{"compound": "Na4Pb", "space_group": "I4/m", "method": "DFT (r2SCAN)", "wavelength of the dip in reflectivity [nm]": 520, "minimum reflectance of the dip [%]": 52}
{"compound": "Ag2NiO2", "space_group": "No. 12", "method": "DFT (r2SCAN)", "wavelength of the dip in reflectivity [nm]": 460, "minimum reflectance of the dip [%]": 31}
{"compound": "Ca2PdCu2", "space_group": "No. 71", "method": "DFT (r2SCAN)", "wavelength of the dip in reflectivity [nm]": 520, "minimum reflectance of the dip [%]": 44}
{"compound": "Sc3RuPd2", "space_group": "P4/mmm", "method": "DFT (r2SCAN)", "wavelength of the dip in reflectivity [nm]": 390, "minimum reflectance of the dip [%]": 33}
{"compound": "ScHfSb2", "space_group": "No. 166", "method": "DFT (r2SCAN)", "wavelength of the dip in reflectivity [nm]": 510, "minimum reflectance of the dip [%]": 40}
{"compound": "La2Pd4InP3", "space_group": "P-4m2", "method": "DFT (r2SCAN)", "wavelength of the dip in reflectivity [nm]": 650, "minimum reflectance of the dip [%]": 43}
{"compound": "La2Pd3Ge2", "space_group": "No. 12", "method": "DFT (r2SCAN)", "wavelength of the dip in reflectivity [nm]": 520, "minimum reflectance of the dip [%]": 46}
{"compound": "LaScIr2Ga2", "space_group": "No. 164", "method": "DFT (r2SCAN)", "wavelength of the dip in reflectivity [nm]": 410, "minimum reflectance of the dip [%]": 45}
{"compound": "Sr4Se3", "space_group": "No. 166", "method": "r2SCAN+rVV10", "wavelength of the dip in reflectivity [nm]": 470, "minimum reflectance of the dip [%]": 9}
{"compound": "Zr5S8", "space_group": "C2/m", "method": "DFT (r2SCAN)", "wavelength of the dip in reflectivity [nm]": 600, "minimum reflectance of the dip [%]": 16}
{"compound": "T2-molybdenum borosilicide", "method": "DFT (r2SCAN)", "wavelength of the dip in reflectivity [nm]": 400, "minimum reflectance of the dip [%]": 45}
{"compound": "ZrNiPd2", "space_group": "No. 123", "method": "DFT (r2SCAN)", "wavelength of the dip in reflectivity [nm]": 450, "minimum reflectance of the dip [%]": 59}